When the reaction CH3* + H* → CH4(g) (recombinative desorption) at the two atoms of one dimer (Si-CH3 and Ge-H) on H-terminated Si(001)-(2×1) except at the reaction site (2.36 nm² cell) is calculated with rev-vdW-DF2//r2SCAN+rVV10 (remark: not checked against measurements; other bonds change too; the surface rearranged as it relaxed), the reaction energy (to the separated products) is 1.34 eV, the reaction energy (to the adsorbed products, before desorption) is 1.18 eV and the desorption energy of the gaseous product is 0.17 eV.

We ran RPBE on rescaled r2SCAN geometries on an interstitial B atom in ruthenium metal [#194] (under 1 bar each of B2H6 and H2, if no compound forms) (remark: the same calculation in r2SCAN missed its lab check on heats of solution; beyond the dilute limit, so only a formal value) and found that its log10 of the solubility in B atoms per host atom (400 °C) is -1.0 and its log10 of the solubility in B atoms per host atom (800 °C) is 1.3.

We ran LAK on r2SCAN geometries on an O atom (bonded to 2 In and 1 Zn; 3.45 Å from the defect) at an O vacancy holding two H (charge +2; as one H on metal and a hydroxyl; the missing O was bonded to 1 In, 1 Ga and 2 Zn; nearest metals Ga at 1.8 Å, Zn at 2.1 Å, In at 2.5 Å, Zn at 2.9 Å and Zn at 3.5 Å) in amorphous multicomponent oxide with In, Ga and Zn cations in a mole ratio of 4:2:3 (remark: such values missed their lab check; a learned potential made the glass) and found that its quadrupole coupling C_Q of ¹⁷O is -3.72 MHz.

When the reaction O-H* + Ru(EtCp)2 → O-Ru(EtCp)* + EtCpH (Ru(EtCp)2 = bis(ethylcyclopentadienyl)ruthenium) at a full inhibitor layer of butanethiol (bound by BuSH + OH* → C4H9S* + H2O; 3.1 per nm²) on a-Ta2O5 slab with 4.7 surface OH per nm² (1.27 nm² cell) is calculated with HSE06-D3(BJ)//r2SCAN+rVV10 (remark: not checked against measurements; one patch of a glass that a learned potential made; the separated products may be too high; the slab has a lower form), the reaction energy (from the separated reactants to the separated products) is 1.06 eV.

When a vacuum-separated HfO2 (111) slab containing 10 cation layers and constructed from the monoclinic structure (space group P21/c) (bare) is calculated with r2SCAN+rVV10 (remark: this method missed its lab check), the change from the bulk in the spacing between cation layers 1 and 2 (counted from the surface, mean of both faces) is -0.2 %, the change from the bulk in the spacing between cation layers 2 and 3 (counted from the surface, mean of both faces) is 0.1 %, the change from the bulk in the spacing between cation layers 3 and 4 (counted from the surface, mean of both faces) is 0.1 %, the change from the bulk in the spacing between cation layers 4 and 5 (counted from the surface, mean of both faces) is 0.0 % and the change from the bulk in the spacing between cation layers 5 and 6 (counted from the surface, mean of both faces) is 0.0 %.

When N2/α-quartz SiO2(0001), geminal silanol density 9.7 nm⁻² (coverage 0.70 per nm², intact) is calculated with r2SCAN+rVV10, the net Bader charge on the adsorbate is 0.00 e and the vacuum level shift on adsorption is -0.01 eV.

We ran RPBE//r2SCAN+rVV10 on the reaction AsH3(g) → AsH2* + H* (dissociative adsorption; AsH2 goes to the Si atom and H to the Ge atom) at the two atoms of one dimer (bare Si and bare Ge) on clean Si0.75Ge0.25(001)-2×1, strained to the lattice of Si (−1.0%) (2.36 nm² cell) (remark: not checked against measurements; one random arrangement of the alloy) and found that its adsorption energy before reaction (negative if bound) is -0.39 eV and its reaction energy (from the separated reactants to the product) is -1.29 eV.

When wurtzite AlN with Hf on 2.08% of the cation sites and C on 2.08% of the anion sites (stress-free, one quasi-random Al47HfCN47 cell) is calculated with r2SCAN+rVV10 (remark: not checked against measurements), the lattice constant a is 3.121 Å and the lattice constant c is 4.966 Å.

We ran DFT-r2SCAN on zinc-blende SiC (3C, F-43m) with 6.25% Te substitution on the Si sublattice (3.0×10²¹ dopants/cm³) (periodic array of neutral dopants, at the undoped r2SCAN lattice, no spin-orbit coupling) (remark: the same calculation in HSE06 missed its lab check) and found that its calculated change in the band gap (undoped host with as many electrons in jellium) is -0.056 eV, its optical effective mass (undoped host with as many electrons in jellium) is 0.461 m_e and its unscreened plasma energy (undoped host with as many electrons in jellium) is 4.25 eV.

We ran HSE06 (partly with r2SCAN force constants) + T-matrix and Boltzmann transport on a substitutional Te impurity at the P site in ZB indium(III) phosphide (charge +1, no free-carrier scattering, 1e20 defects/cm³) (remark: the same calculation in r2SCAN missed its lab check on dopants that give free carriers; the defect's scattering is probably a little low) and found that its mean phonon-defect scattering rate (0.5 THz) is 0.045 ns⁻¹, its mean phonon-defect scattering rate (1 THz) is 1.6 ns⁻¹, its mean phonon-defect scattering rate (1.5 THz) is 57 ns⁻¹, its mean phonon-defect scattering rate (2 THz) is 41 ns⁻¹ and its mean phonon-defect scattering rate (3 THz) is 19 ns⁻¹.

We ran RPBE on rescaled r2SCAN geometries on a free-standing 0.57 nm diameter [110] nanowire of IrAl [Pm-3m] (8 atoms per repeat, as Al4Ir4) and found that its calculated band gap is 0.18 eV.

We ran transition-state theory on rev-vdW-DF2//r2SCAN+rVV10 on MoCl5 adsorbed on a full inhibitor layer of diethyl sulfide (bound by Et2S → C2H5S* + C2H5*; 2.7 per nm²) on clean (110) surface of tungsten (1.48 nm² cell, gas at 10 Pa) (remark: not checked against measurements; the inhibitors move aside, over an unknown barrier; with estimated vibrations) and found that its log10 of the equilibrium fractional coverage by the intact molecule, ignoring reactions (400 °C) is 0.0.

We ran RPBE on N hopping between interstitial positions in body-centered cubic tantalum metal (path: the lowest for long-range travel) (remark: the same calculation in PBEsol missed its lab check) and found that its migration volume (positive if pressure raises the barrier) is 2.9 Å³, its slope of the migration barrier with tensile biaxial strain in the (110) plane (minimum over orientations) is -45 meV/%, its slope of the migration barrier with tensile biaxial strain in the (110) plane (maximum over orientations) is -9 meV/%, its slope of the migration barrier with tensile strain under uniaxial stress along [100] (minimum over orientations) is -25 meV/% and its slope of the migration barrier with tensile strain under uniaxial stress along [100] (maximum over orientations) is 25 meV/%.

When the elementary step SiH3SiH2SiH2* + * → SiH3SiH2* + SiH2* on Si-terminated NiSi2(111) is calculated with harmonic transition-state theory on optB88-vdW//rev-vdW-DF2 (remark: the same calculation in rev-vdW-DF2 missed its lab check on barriers), the log10 of the forward rate constant in s⁻¹ (200 °C) is 3.9, the log10 of the forward rate constant in s⁻¹ (300 °C) is 5.4, the log10 of the forward rate constant in s⁻¹ (400 °C) is 6.4 and the log10 of the backward rate constant in s⁻¹ (300 °C, per site at unit coverages) is 4.0.

When the H–vacancy complex (H_i–V_N) in h-boron nitride (at the measured lattice, charge +1, spin 1/2, about Cs symmetry, nucleus: N with 3 B at 1.42 to 1.45 Å, 3.04 Å from the atom with the most spin, mean of 2 alike) is calculated with r2SCAN on HSE06 geometries (remark: this charge is never the stable one; in a test radical the isotropic part was over 25% off the all-electron value), the isotropic ¹⁴N hyperfine coupling a is 3.11 MHz and the axial ¹⁴N hyperfine coupling b (A∥ = a + 2b) is 1.07 MHz.

When the etch step Cl2(g) → Cl (on a further Si) + Cl (on its neighbour Si), with the surface's Si-Si and Si-Si and Si-H parted (the first reaction of Cl2 near the Si-Si back bond of (*Si)3SiH) on Si(111) whose top-layer Si atoms each carry one H (1.15 nm² cell) is calculated with r2SCAN+rVV10 (remark: this method missed its lab check on barriers; another bond may react more easily), the activation barrier (from the adsorbed state) is 0.56 eV, the transition-state energy (relative to the separated reactants) is 0.33 eV, the reverse barrier is 1.37 eV and the overall barrier (largest rise from any state to a later one) is 0.56 eV.

We ran DFT-r2SCAN on an N vacancy close to the Si3N4/GaN interface for the two polar orientations of GaN (1.4 Å into the GaN from interface 1, the Ga face, (0001), of GaN against Si3N4, total charge +2, reaction: H in the N vacancy → the vacancy + H on a nearby anion) (remark: one path at one site in one model; only H's modes are counted; not checked against measurements) and found that its zero-point correction to the forward barrier (with hydrogen) is 0.013 eV, its zero-point correction to the forward barrier (with deuterium) is 0.010 eV, its zero-point correction to the reverse barrier (with hydrogen) is -0.173 eV, its zero-point correction to the reverse barrier (with deuterium) is -0.122 eV, its zero-point correction to the reaction energy (with hydrogen) is 0.186 eV and its zero-point correction to the reaction energy (with deuterium) is 0.132 eV.

When an Al atom (bonded to 3 Cl, and to Co of the surface) of intact adsorbed AlCl3 on bare CoSi2(111), ending in a Si-Co-Si trilayer (coverage 0.91 per nm²) is calculated with PBEsol ΔSCF on r2SCAN+rVV10 geometries (remark: not checked against measurements), the core-level Al 2p3/2 binding-energy shift (relative to Al bonded to 3 Cl in gaseous AlCl3, after adding the adsorbate-free surface's work function) is -3.19 eV.

When a Ga atom (bonded to 4 O; 3.87 Å from the defect) at interstitial H (charge +1; as a hydroxyl; nearest metals Zn at 2.3 Å, Zn at 2.4 Å, Zn at 2.5 Å, In at 2.5 Å and In at 2.7 Å) in amorphous InGaZnO4 is calculated with LAK on r2SCAN geometries (remark: such values missed their lab check; a learned potential made the glass), the quadrupole coupling C_Q of ⁷¹Ga is 20.3 MHz.

When a substitutional As impurity at the O site in periclase (magnesia) (neutral, 1 unpaired electron) is calculated with DFT-HSE06, the on-site force constant of As (softest direction) is 18.5 eV/Å², the on-site force constant of As (intermediate direction) is 22.6 eV/Å² and the on-site force constant of As (stiffest direction) is 22.6 eV/Å².

When the reaction CH2NH* → CH2* + NH* on Si-terminated C54-TiSi2(111) is calculated with harmonic transition-state theory on rev-vdW-DF2 (remark: this method missed its lab check on barriers), the log10 of the forward rate constant in s⁻¹ (200 °C) is 1.4, the log10 of the forward rate constant in s⁻¹ (300 °C) is 3.5, the log10 of the forward rate constant in s⁻¹ (400 °C) is 5.0, the log10 of the backward rate constant in s⁻¹ (300 °C, per site at unit coverages) is 0.7 and the log10 of the reaction probability per collision from the gas (300 °C) is -0.1.

We ran LAK + Boltzmann transport with a constant relaxation time on intermetallic Li2CdPb [#216] (r2SCAN structure) (remark: the same calculation in r2SCAN missed its lab check on Hall coefficients for a constant mean free path; the lattice has imaginary phonons at 295 K in one or more functionals) and found that its ordinary weak-field Hall coefficient at 295 K (negative if electron-like) is 6.57 ×10⁻¹⁰ m³/C.

When tetragonal (P42/nmc) Hf0.5Zr0.5O2 with Lu on 6.25% of the cation sites and Ta on 6.25% of the cation sites (stress-free, one quasi-random Hf14Zr14Lu2Ta2O64 cell) is calculated with DFT-r2SCAN (remark: the same calculation in r2SCAN+rVV10 missed its lab check), the energy relative to the polar Pca21 phase is 46.0 meV per formula unit.

We ran optB88-vdW//rev-vdW-DF2 on the reaction Mo(Cp)* + O* → Mo* + cyclo[CH(O)CHCHCHCH]* on Mo(321) (remark: this method puts whole depositions too far uphill) and found that its reaction energy (each species adsorbed separately) is 1.59 eV.